Calculated properties

anisotropic Eliashberg theory in PBEsol run on RhPb2 (Fm-3m, no. 225) finished: anisotropic Eliashberg Tc = 0.7 K; vs experiment: RhPb2 (C16, I4/mcm): superconducting temperature 2.66 K
anisotropic Eliashberg theory in PBEsol run on TiTa6W (R3m, no. 160) finished: anisotropic Eliashberg Tc = 7.9 K
anisotropic Eliashberg theory in PBEsol run on ReAl4 (Im-3m, no. 229) finished: anisotropic Eliashberg Tc = 7.0 K
anisotropic Eliashberg theory in PBEsol run on Ni3Sn-type MoRh3 finished: anisotropic Eliashberg Tc = 0.6 K
anisotropic Eliashberg theory in PBEsol run on Ti2CN (I4_1/amd, no. 141) finished: anisotropic Eliashberg Tc = 0.9 K
anisotropic Eliashberg theory in PBEsol run on zirconium carbosulfide MAX phase finished: anisotropic Eliashberg Tc = 0.0 K
anisotropic Eliashberg theory in PBEsol run on lanthanum (R-3m, no. 166) finished: anisotropic Eliashberg Tc = 8.2 K; vs experiment: La (phase not stated): superconducting temperature 4.8 K (lower of two values listed)
anisotropic Eliashberg theory in PBEsol run on Hf3NbPb2C2 (P3m1, no. 156) finished: anisotropic Eliashberg Tc = 2.2 K
anisotropic Eliashberg theory in PBEsol run on HfIrSi (Pnma, no. 62) finished: anisotropic Eliashberg Tc = 4.3 K; vs experiment: superconducting temperature 3.5 K (C37 (Co2Si type))
anisotropic Eliashberg theory in PBEsol run on RaAu2 (P6/mmm) finished: anisotropic Eliashberg Tc = 0.0 K
anisotropic Eliashberg theory in PBEsol run on LaRh4Al6 (P-6m2) finished: anisotropic Eliashberg Tc = 0.3 K